Calculated properties

InPd14Y in #123 / r²SCAN / product of resistivity and electron mean free path along the least favourable axis: 15.6 ×10⁻¹⁶ Ω m²
Zr in #72 / r²SCAN / product of resistivity and electron mean free path along the least favourable axis: 21.8 ×10⁻¹⁶ Ω m²